Computed values

With DFT (r2SCAN), we obtain for Ag3O [P-31m] (r2SCAN structure) (remark: it has a gap, or nearly one, in some functional, so may be no metal) a ballistic-limit conductance per cross-sectional area, current crossing the (0001) plane of 0.133 ×10¹⁵ S/m², a ballistic-limit conductance per cross-sectional area, current crossing the (10-10) plane of 0.110 ×10¹⁵ S/m², a ballistic-limit conductance per cross-sectional area, current crossing the (11-20) plane of 0.111 ×10¹⁵ S/m² and a ballistic-limit conductance per cross-sectional area, current crossing the (10-11) plane of 0.122 ×10¹⁵ S/m². With DFT (r2SCAN), we obtain for manganese on a nickel site at an antiphase domain boundary lying on (112) in NiAl [Pm-3m] (with a shift of 1/2[11-1]) (remark: not checked against measurements) a segregation energy at the site closest to the fault plane (negative = bound) of -0.628 eV. Calculations on attack by H2O2, with retention of its O–O bond, that ruptures the Si–O bond of a Si(OH)2F-OSiH3 cluster representing SiO2 in aqueous medium (3 further explicit waters, etchant at 1 mol/L, associative path) with ωB97M-V/SMD//B3LYP-D4 (remark: this method missed its lab check) yield an electronic energy of the reactant complex relative to the isolated reactants of -43.8 kJ mol⁻¹, an electronic energy of the first transition structure (Si–O formation accompanied by H transfer) measured from the reactants at infinite separation of -9.3 kJ mol⁻¹, an electronic energy of formation of the first intermediate (adduct) from the isolated reactants of -14.4 kJ mol⁻¹, a ΔE_elec of the H-transfer transition state TS2 vs. separated reactants of 11.3 kJ mol⁻¹, a relative electronic energy of the second intermediate (adduct, separated reactants set to zero) of 3.7 kJ mol⁻¹ and a ΔE(TS3, Si–O cleavage) relative to isolated reactants of 11.8 kJ mol⁻¹. With DLPNO-CCSD(T)/CBS//B3LYP-D4 plus ωB97M-V/SMD solvation with no outer waters and a literature proton hydration energy, we obtain for the ionic dissociation of HCN in liquid H2O yielding CN⁻ + H⁺ (ligand, in any protonation state: cyanide) (remark: the same calculation in ωB97M-V/SMD missed its lab check; the method's mean absolute error on like measurements is 3.2 log units) a pK_a at 25 °C of 13.0. Calculations on a Sn-for-Hf substitution neighboring a missing O atom in baddeleyite-type HfO2 (charge +2, on the O site with 3 Hf at 2.04 to 2.14 Å, atom: O with 3 Hf at 2.08 to 2.41 Å and 1 Sn at 2.13 Å, 2.1 Å from the defect) with HSE06 ΔSCF on r2SCAN geometries (remark: such values missed their lab check) yield an O 1s core-level shift relative to the same site in the perfect crystal of 0.92 eV and an O 1s core-level binding energy shift relative to the average over O sites in the perfect crystal of 1.18 eV. Calculations on polar Pca2₁ ZrO2 with cation-site V and anion-site N fractions of 12.5% and 6.25% respectively (stress-free, one quasi-random Zr28V4O60N4 cell, single domain, axis 1 the long one and 3 along the polarization as counted from fluorite) with DFT-PBEsol (remark: not checked against measurements; a more distorted form of the stress-free polar phase is lower) yield a piezoelectric coefficient e33 of -1.61 C m⁻², a piezoelectric coefficient e31 of -2.09 C m⁻², a piezoelectric coefficient e32 of -1.61 C m⁻², a piezoelectric coefficient e15 of -0.30 C m⁻² and a piezoelectric coefficient e24 of 0.83 C m⁻². Calculations on an O-for-P substitution in GaP (charge -1, no free-carrier scattering, 1e20 defects/cm³) with PBEsol (partly with r2SCAN force constants) + T-matrix and Boltzmann transport (remark: the same calculation in r2SCAN missed its lab check on dopants that give free carriers; the defect's scattering is probably a little low; from a small supercell, whose images affect the defect strongly) yield a mean phonon-defect scattering rate τ⁻¹ at 0.5 THz from the force-constant perturbation VK alone of 0.042 ns⁻¹, a mean phonon-defect scattering rate τ⁻¹ at 1 THz from the force-constant perturbation VK alone of 0.83 ns⁻¹, a mean phonon-defect scattering rate τ⁻¹ at 1.5 THz from the force-constant perturbation VK alone of 7.3 ns⁻¹, a mean phonon-defect scattering rate τ⁻¹ at 2 THz from the force-constant perturbation VK alone of 82 ns⁻¹ and a mean phonon-defect scattering rate τ⁻¹ at 3 THz from the force-constant perturbation VK alone of 71 ns⁻¹. Calculations on an O atom (bonded to 4 In; 2.90 Å from the defect) at an O vacancy holding two H (charge 0; as two H on metals; the missing O was bonded to 3 In; nearest metals In at 1.9 Å, In at 2.1 Å, In at 2.1 Å, In at 3.7 Å and In at 3.7 Å) in amorphous oxide of In and Ga in the atomic ratio 3:1 with HSE06 on r2SCAN geometries (remark: such values missed their lab check; a learned potential made the glass) yield a ¹⁷O NMR quadrupolar coupling parameter C_Q of 4.49 MHz. With ωB97M-V//ωB97X-D3(BJ), we obtain for the gas-phase dissociation SnF4(py)⁻ → SnF4⁻ + pyridine (py: pyridine) (remark: not checked against measurements) an E_diss at 0 K of 0.26 eV. With DFT (r2SCAN), we obtain for a Ga atom (bonded to 5 O; 3.84 Å from the defect) at an O vacancy (charge +2; the missing O was bonded to 2 In and 1 Zn; nearest metals Zn at 2.0 Å, In at 2.1 Å, In at 2.3 Å, Zn at 2.7 Å and Zn at 3.1 Å) in non-crystalline InGaZnO4 (remark: such values missed their lab check; a learned potential made the glass; the sign means little, as η is near 1) a C_Q(⁷¹Ga) of 18.6 MHz and an asymmetry parameter of the nuclear quadrupole interaction of 0.92. With PBE0-D3(BJ)//ωB97X-D3(BJ), we obtain for the gas-phase dissociation SiCl2(NEt2) → SiCl2 + NEt2 (remark: not checked against measurements) a bond dissociation energy (BDE) at 0 K of 2.30 eV. With r2SCAN+rVV10, we obtain for an unsupported (111) nanosheet comprising 5 cationic layers of m-ZrO2 (P21/c) (with 4 × (O added as a peroxide) on each face per 49 Å² cell) (remark: not checked against measurements; the k-mesh can miss a band edge) an energy from the valence band maximum to the vacuum level (average of both surfaces) of 7.23 eV, an EA (average of both surfaces) of 4.23 eV and a calculated E_gap (counting any surface states) of 3.00 eV. Calculations on Al 4-mer on clean Si(100) reconstructed p(2×2) with buckled dimers (lowest form found, unreacted with the surface) with rev-vdW-DF2 (remark: the same calculation in r2SCAN+rVV10 missed its lab check; the flat form isn't level) yield an average adatom–adatom binding energy per atom of the cluster, isolated-adatom reference (positive = attractive) of 0.39 eV, an E_detach (one atom to an isolated adatom) of -0.02 eV, a formation energy per metal atom (reference: bulk metal) of 0.01 eV, an average energy per atom needed to remove all atoms of the cluster from the surface to vacuum as free atoms of 3.34 eV and an energy cost of dividing into two surface-bound clusters with 2 and 2 atoms of -0.48 eV. With ωB97M-V//ωB97X-D3(BJ), we obtain for gaseous SiOI2 (name: diiodooxosilicon) an energy of the relaxed cation relative to the cation at the neutral geometry of -0.41 eV and an anion energy change on optimisation from the neutral molecule's geometry of -1.29 eV. With DFT (r2SCAN), we obtain for Ta [Im-3m] (in biaxial tension in (100), equal strains in the plane, free along its normal) an in-plane normal stress in the [010] direction at the highest stress (tensile positive, compressive negative) of 6.43 GPa, a normal stress along the in-plane direction transverse to [010] at the highest stress (tensile positive, compressive negative) of 6.43 GPa, a shortest Ta–Ta bond length at peak stress among bonds present in the unstrained crystal of 2.89 angstrom and a length of the longest original Ta–Ta bond at the stress maximum of 3.42 angstrom. Calculations on wz-AlN with a cation-site Sc concentration of 50% ((0001) film at -2% biaxial strain, one quasi-random Al24Sc24N48 cell, single domain) with DFT (r2SCAN) (remark: not checked against measurements) yield a piezoelectric coefficient e33 of 2.58 C m⁻², a piezoelectric coefficient e31 of -0.77 C m⁻², a piezoelectric coefficient e15 of -0.25 C m⁻² and an effective e31 of a clamped film of -2.82 C m⁻². With ωB97X-D3(BJ), we obtain for the product complex of the gas-phase ligand exchange Al(CH3CH(CH3)O)(CH3)2 + SiH2Cl2 → Al(CH3CH(CH3)O)(CH3)Cl + SiH2ClCH3 (singlet) a Si-C bond distance (bond that forms during the reaction) of 1.85 angstrom and a Mayer bond order (MBO) of the Si–C bond created during the reaction of 1.16. With r2SCAN+rVV10, we obtain for a shorted capacitor of wurtzite GaN (0001) between N-ended TiN(111) electrodes (8 cation planes thick, rock-salt TiN strained to fit the film, abrupt single-domain model, at the interface that the polarization points away from) (remark: not checked against measurements; the electrode is strained by up to 6.6%; an electrode reconstructed) an interfacial separation (outermost film cations to first electrode plane) of 2.95 angstrom, a corrugation of the electrode plane nearest the film of 0.00 angstrom, an areal Bader charge density of the nearer half of the electrode of 3.96 e/nm², an average net Bader charge of the outermost N in the film of -1.63 e and a maximum vertical offset Δz of the film's N from its outermost cations (positive toward the electrode) of 0.65 angstrom. Calculations on the reaction NiPr2(g) + e⁻ → CH3CHNCH(CH3)2⁺(g) + CH3⁻(g) + e⁻ (parent molecule: diisopropylaminyl radical) with r2SCAN-D4//ωB97X-D3(BJ) (remark: not checked against measurements) yield a thermochemical reaction threshold ΔE(0 K) of 9.08 eV. With ωB97M-V//ωB97X-D3(BJ), we obtain for the gas-phase dissociation WOF2⁺ → WOF + F⁺ (remark: not checked against measurements) an E_diss at 0 K of 14.31 eV. With LAK on r2SCAN geometries, we obtain for a Ga atom (neighbours O at 1.79, 1.83 and 1.87 Å; nearest metal Ga at 2.73 Å; 1.84 Å from the defect) with the most spin in its sphere at an O vacancy (charge +1; the missing O was bonded to 2 In and 2 Ga; nearest metals Ga at 1.8 Å, Ga at 1.9 Å, In at 2.2 Å, In at 2.4 Å and Ga at 3.5 Å) in amorphous In-Ga-Zn oxide (In:Ga:Zn = 3:2:1) (remark: a learned potential made the glass; this form is never the stable one in HSE06) a Ns↑ − Ns↓ in the atom's PAW sphere of 0.041 electrons, a np↑ − np↓ within the atomic PAW sphere of 0.080 electrons and an on-site d spin population (PAW sphere) of 0.020 electrons. Calculations on the Ta interstitial in B4C [Cm] (with the pure elements as reservoirs) with rev-vdW-DF2 with HSE06 band edges (remark: a lower state may be missing; not checked against measurements) yield a defect formation energy with EF halfway between the VBM and CBM of 7.10 eV and an equilibrium charge state for a mid-gap Fermi level of 1 e. With harmonic transition-state theory on optB88-vdW//rev-vdW-DF2, we obtain for the reaction CH2CC(C)CHCHC* → CH2CCCHCHC* + C* on Ni/Si-terminated NiSi(111) (remark: the same calculation in rev-vdW-DF2 missed its lab check on barriers; the surface itself rearranges) a log10 kb (s⁻¹ per site, unit coverages) at 300 °C of 1.5. Calculations on magnesium- and silicon-codoped wurtzite AlN, with 16.7% and 16.7% of cation sites occupied, respectively ((0001) film at +3% biaxial strain, one quasi-random Al32Mg8Si8N48 cell) with r2SCAN+rVV10 (remark: not checked against measurements) yield an ε⊥^S (static, E ⊥ c) of 8.80 and a clamped static relative permittivity along the c axis of 9.98.